Within DFT (r2SCAN), Ti5Ta4Nb (C2/m) is found to have a worst-axis ρ0λ of 17.0 ×10⁻¹⁶ Ω m².
Within DFT (r2SCAN), hexagonal Zr4C2SbP (P-6m2, No. 187) is found to have a worst-axis ρ0λ of 94.5 ×10⁻¹⁶ Ω m².
Co2TiGe (P63/mmc) was studied in DFT (r2SCAN), where its worst-axis ρ0λ equals 32.1 ×10⁻¹⁶ Ω m².
orthorhombic BaMgIn intermetallic (Pnma, No. 62) was studied in DFT (r2SCAN), where its worst-axis ρ0λ equals 27.9 ×10⁻¹⁶ Ω m².
monoclinic TiAs2Te6 (C2/m, No. 12) was studied in r2SCAN+rVV10, where its worst-axis ρ0λ equals 52.6 ×10⁻¹⁶ Ω m².
Within DFT (r2SCAN), tetragonal La2PtCu3Al4 intermetallic (P-4m2, No. 115) is found to have a worst-axis ρ0λ of 21.2 ×10⁻¹⁶ Ω m².
VCo2Pt2 (Cmcm) was studied in DFT (r2SCAN), where its worst-axis ρ0λ equals 26.9 ×10⁻¹⁶ Ω m² and its spin polarization of the current equals -4 %.
rhombohedral calcium nickel boride Ca3Ni7B2 (R-3m, No. 166) was studied in DFT (r2SCAN), where its worst-axis ρ0λ equals 50.5 ×10⁻¹⁶ Ω m².
Within DFT (r2SCAN), monoclinic Mg2Pd3Pt4 intermetallic (C2/m, No. 12) is found to have a worst-axis ρ0λ of 18.7 ×10⁻¹⁶ Ω m².
hexagonal CaNi3Al2 intermetallic (P6/mmm, No. 191) was studied in DFT (r2SCAN), where its worst-axis ρ0λ equals 38.4 ×10⁻¹⁶ Ω m².
orthorhombic LaNi6Sn6 intermetallic (Immm, No. 71) was studied in DFT (r2SCAN), where its worst-axis ρ0λ equals 26.4 ×10⁻¹⁶ Ω m².
hexagonal CeRhPb intermetallic (P-62m, No. 189) was studied in DFT (r2SCAN), where its worst-axis ρ0λ equals 51.4 ×10⁻¹⁶ Ω m².
orthorhombic Y2Ru3Ga4 intermetallic (Fmmm, No. 69) was studied in DFT (r2SCAN), where its worst-axis ρ0λ equals 22.9 ×10⁻¹⁶ Ω m².
tetragonal NbPt2Cu intermetallic (I4/mmm, No. 139) was studied in DFT (r2SCAN), where its worst-axis ρ0λ equals 23.7 ×10⁻¹⁶ Ω m².
Within DFT (r2SCAN), CaAu6Sn2 (P4/mmm) is found to have a worst-axis ρ0λ of 21.6 ×10⁻¹⁶ Ω m².
Y6Pd2In (Immm) was studied in DFT (r2SCAN), where its worst-axis ρ0λ equals 52.6 ×10⁻¹⁶ Ω m².
Within DFT (r2SCAN), Zr2CuGa3 (Cm) is found to have a worst-axis ρ0λ of 31.3 ×10⁻¹⁶ Ω m².
Zr3SnO (Cmcm) was studied in DFT (r2SCAN), where its worst-axis ρ0λ equals 27.9 ×10⁻¹⁶ Ω m².
tetragonal TaRuCu2 intermetallic (I4/mmm, No. 139) was studied in DFT (r2SCAN), where its worst-axis ρ0λ equals 25.3 ×10⁻¹⁶ Ω m².
Within DFT (r2SCAN), orthorhombic ordered Mg0.5Cd0.5 (Pmma, No. 51) is found to have a worst-axis ρ0λ of 15.4 ×10⁻¹⁶ Ω m².
Y2Pd3Ge5 (Ibam) was studied in DFT (r2SCAN), where its worst-axis ρ0λ equals 43.1 ×10⁻¹⁶ Ω m².
Within DFT (r2SCAN), rhombohedral LaIrZn2 intermetallic (R3m, No. 160) is found to have a worst-axis ρ0λ of 20.7 ×10⁻¹⁶ Ω m².
monoclinic silver tin telluride AgSn3Te4 (P2/c, No. 13) was studied in r2SCAN+rVV10, where its worst-axis ρ0λ equals 27.1 ×10⁻¹⁶ Ω m².
Within DFT (r2SCAN), tetragonal Y3Pd12Al intermetallic (P4/mmm, No. 123) is found to have a worst-axis ρ0λ of 23.9 ×10⁻¹⁶ Ω m².